Calculated properties

| Formula | Space group | Case | Theory | Remark | Result | measured |
|---|---|---|---|---|---|---|
| triclinic At1 Cl2 I1 | #2 | at 0.5 GPa | HSE06+D3 | - | longest I–X distance (X = first-shell neighbor) 2.539 angstrom; volume change -7.593 % | - |
| orthorhombic diindium trisulfide (In2S3) | #62 | - | HSE06+D3(BJ) | - | calculated bandgap 2.33 eV | In2S3 (I41/amd): band gap = 2.1 eV |
| monoclinic ordered GeTe0.5S1.5 | #5 | -0.5% uniaxial strain along [010] | HSE06 | - | volume 27.6 Å³/atom | - |
| cubic In2 O1 Ti6 | #225 | - | RPA@r2SCAN | - | ΔEf -0.79 eV atom⁻¹ | - |
| triclinic Br6 Cs1 I1 | #2 | started as P1 | GGA-PBEsol | - | calculated bandgap 1.61 eV | - |
| rhombohedral B3 N3 P2 Sb2 | #160 | - | MS0 | doubtful: it includes the strain energy of another functional's geometry | ΔEf 0.21 eV atom⁻¹ | - |
| hexagonal C2 Ga1 W3 | #194 | - | r²SCAN | - | ΔEf 0.17 eV atom⁻¹ | - |
| Tl2Te5 | Cmc21 | - | MGGAC | - | calculated bandgap 0.43 eV | - |
| hexagonal Bi1 Ir1 Sb1 Zr6 | #189 | - | OFR2 | - | calculated bandgap 0.00 eV | - |
| Sn4S3Te | Amm2 | - | optB88-vdW | - | volume 27.3 Å³/atom | - |
| trigonal Ge2 Sb1 Sc1 Te5 | #156 | at 1 GPa | LDA | - | hole eff. mass (directional harmonic avg.) 0.144 m0 | - |
| hexagonal La2 O4 Rb1 Tl1 | #187 | - | MACE-MPA-0 (machine-learned potential) | - | single-crystal elastic constant C44 12.47 GPa; VRH Poisson's ratio 0.351; polycrystalline longitudinal sound velocity 3.785 km/s; transverse wave speed cT in a polycrystalline solid 1.814 km/s; Debye temperature from elastic wave velocities 224.1 K | - |
| B2 VRu | #221 | -1.2% uniaxial strain along [111] | LDA | - | N(E) within ~0.2 eV of EF 1.582 states/eV per atom; average band velocity magnitude at EF 3.146 10⁵ m/s; strain energy per atom 1.812 meV atom⁻¹; axial stress under uniaxial loading (tensile positive) -3.776 GPa | - |
| hexagonal Cu3 V1 | #194 | - | r²SCAN | not the ground state | net spin moment 0.64 μB per atom | - |
| rhombohedral Ca1 In2 Pt4 Sn1 | #166 | - | GGA-PBEsol | - | N(E) within ~0.2 eV of EF 0.375 states/eV per atom | - |
| monoclinic Al4 As3 Ga2 P3 | #6 | -0.5% biaxial strain in the (001) plane | r²SCAN | - | lattice parameter along the a axis 6.786 angstrom; unit-cell parameter b 3.918 angstrom; unit cell dimension c 9.670 angstrom; density 3.649 g/cm^3; mean NN distance 2.383 angstrom; shortest Al–neighbor distance in the first coordination shell 2.363 angstrom | - |